Task: estimate the r2SCAN+rVV10 result for a freestanding HfO2 membrane with (100) faces and 2 cation layers, derived from the polar oIII polymorph (Pca2_1) (c as the polar axis, 2 O removed from each side per 25 Å² cell, 2 F added for every O removed) (remark: not checked against measurements).
Answer: average Bader charge on the cations of cation plane 1, counting inwards from the surface (mean of the two sides) 2.75 e

Q: What does r2SCAN+rVV10 give for the reaction HBpin → C6H12BO2* + H* (by C-H scission; HBpin = pinacolborane) on Cu(111) (clean surface) (A = 0.88 nm² per cell) (remark: this method missed its lab check on barriers)?
A: The activation energy Ea referenced to the adsorbed state is 1.39 eV and the transition-state level, with the zero of energy at the separated reactants is 0.66 eV.

Q: What does r2SCAN + T-matrix and Boltzmann transport give for As_N in β-Si3N4 (space group P6_3/m) (6h position of the nitrogen sublattice, uncharged, arsenic off the lattice site after relaxation, 1×10^20 defects per cm³) (remark: this method missed its lab check; may not be converged in the phonon mesh; this method makes the pure crystal's conductivity far too high)?
A: The lattice thermal conductivity perpendicular to the c axis at 300 K is 58.7 W/mK and the κL ∥ c at 300 K is 103 W/mK.

Task: estimate the r2SCAN result for an O atom (bonded to 1 In and 3 Zn; 2.46 Å from the defect) at an O vacancy (charge +2; the missing O was bonded to 2 In and 2 Zn; nearest metals In at 1.8 Å, Zn at 2.2 Å, Zn at 2.5 Å, In at 2.9 Å and Zn at 3.2 Å) in non-crystalline In-Zn oxide of metal composition In:Zn = 1:5 (remark: such values missed their lab check; a learned potential made the glass).
Answer: ¹⁷O quadrupole coupling C_Q (eQV_zz/h) -2.52 MHz and asymmetry parameter η of the electric field gradient tensor 0.24

Q: What does DD-RSH-CAM give for interstitial Fe in GaAl7N8 (space group Cm) (an ordered alloy) (remark: a lower state may be missing; less sure for a partly filled d or f shell; a charge may not be stable; this method missed its lab check)?
A: The charge-state transition level (0/2−) referenced to the VBM is 5.83 eV and the charge-state transition level (0/2−) under the CBM is 0.16 eV.

Task: estimate the r2SCAN ΔSCF on r2SCAN+rVV10 geometries result for an O atom (bonded to N, and to Al of the surface) of intact adsorbed N2O on clean α-Al2O3(0001) surface (adsorbed at an areal density of 0.73/nm²) (remark: less sure, as electrons probably drifted into a level that the hole pulls down).
Answer: O 1s BE (vs. E_vac of the adsorbate-free surface, one-point calibration to experiment) 541.79 eV, oxygen 1s core-electron binding energy shift (ΔCEBE) from the same level in the substrate 6.45 eV and final-state contribution to the O 1s core-level shift relative to the substrate peak 0.96 eV

Q: What does rev-vdW-DF2 give for the step Si3H8* + F* → SiH3SiH2SiH2* + HF* on Mo3Si(110) with Si termination (remark: not checked against measurements; an adsorbate has partly split)?
A: The reaction energy E_rxn, non-interacting separate adsorbates is 0.98 eV.

Q: What does rev-vdW-DF2 give for the reaction CH3CH* → CH3C* + H* on Ni-terminated δ-Ni2Si(100) (axes b < a < c) (remark: not checked against measurements)?
A: The reaction energy E_rxn, non-interacting separate adsorbates is 0.23 eV.

Q: What does r2SCAN on r2SCAN+rVV10 geometries give for a surface Co atom (bonded to 9 Co, and to Cl and Mo of the adsorbate; 0.3 Å above the adsorbate-free surface's top heavy atom) beside the adsorbed product of the step MoO2Cl* → MoO2* + Cl* (earlier: MoO2Cl2 dissociates at its bond to Cl) on bare Co(0001) (coverage 1.19 per nm²) (remark: the product may have lower forms)?
A: The ground-state QTAIM charge of Co is 0.08 e, the Co Bader charge (core-hole state, incl. hole charge) is -0.02 e, the ground-state spin moment on the cobalt atom is 1.83 μ_B and the local spin moment ms(Co) with the core hole present is 0.44 μ_B.

Q: What does RPBE//rev-vdW-DF2 give for Ta(CH3)3Cl2_ad + H_ad → Ta(CH3)2Cl2_ad + CH4_ad on TaN(10-11) (ε phase, N-terminated) (remark: this method puts whole depositions too far uphill)?
A: The reaction energy E_rxn, non-interacting separate adsorbates is -0.28 eV.

Q: What does transition-state theory with Eckart tunneling on PBE0-D3(BJ)//ωB97X-D3(BJ) give for the gas-phase reaction MoOCl4 + C6H5OH → Mo(OC6H5)(OH)Cl4 (second reactant: a molecular model of a phenolic hydroxyl; surface modeled: an oxidised carbon mask, or a resist) (remark: not checked against measurements)?
A: The log10 of the high-pressure-limit rate constant (cm³ molecule⁻¹ s⁻¹) at 100 °C is -28.0, the log10 of the high-pressure-limit rate constant (cm³ molecule⁻¹ s⁻¹) at 200 °C is -25.5, the log10 of the high-pressure-limit rate constant (cm³ molecule⁻¹ s⁻¹) at 300 °C is -23.8 and the log10 of the high-pressure-limit rate constant (cm³ molecule⁻¹ s⁻¹) at 400 °C is -22.6.

Task: estimate the transition-state theory on RPBE//r2SCAN+rVV10 result for the reaction SiH4(g) → SiH3* + H* (dissociative adsorption) at the two atoms of one dimer (bare Ge and bare Ge) on clean (001) surface of germanium with 2×1 periodicity (A = 2.56 nm² per surface cell) (remark: r2SCAN+rVV10 missed its lab check on barriers).
Answer: log10 of the reaction rate per free site in s⁻¹ from the gas at 1 Torr and 300 °C -3.7, log10 of the reaction rate per free site in s⁻¹ from the gas at 1 Torr and 400 °C -2.7 and log10 of the reaction rate per free site in s⁻¹ from the gas at 1 Torr and 500 °C -1.9

Q: What does scalar-relativistic r2SCAN give for a neutral N atom interacting with a neutral Lu atom in vacuum (lowest state found, φ defined by V(r) = (Z_1Z_2e²/4πε_0r)φ(r)) (remark: not checked against measurements)?
A: The screening function χ at an internuclear separation of 1.1 Å is 0.00340, the screening function χ at an internuclear separation of 1.2 Å is 0.00191, the screening function χ at an internuclear separation of 1.3 Å is 0.000902, the screening function χ at an internuclear separation of 1.4 Å is 0.000196, the screening function χ at an internuclear separation of 1.5 Å is -0.000302 and the screening function χ at an internuclear separation of 1.6 Å is -0.000644.

Q: What does ωB97X-D3(BJ) give for gaseous ScCl2(OiPr)⁻ (doublet, anion of: dichloro(isopropoxo)scandium)?
A: The zero-point energy is 2.706 eV.

Q: What does rev-vdW-DF2 give for an α-In2Se3 bilayer with outward-facing fourfold-coordinated sides along the AbBcA BaCcB → AbBcA CbAaC sliding path (in-plane lattice strained -2% along both axes, site letters run upward, cations lowercase and anions uppercase) (remark: not checked against measurements; a layer's own planes slip at some shifts, so it may keep its form only by symmetry; sensitive to the choice of valence shells)?
A: The shear domain-wall energy per unit length in the FK model is 0.647 eV/nm, the tensile domain wall energy γDW from the Frenkel-Kontorova model is 1.216 eV/nm and the tensile DW width (FK model) is 6.32 nm.

Task: estimate the r2SCAN+rVV10 result for Sb_5 on monolayer h-BN (no reaction with the surface) (remark: this method missed its lab check).
Answer: energy of the heaped or upright form less the flat-lying form -2.13 eV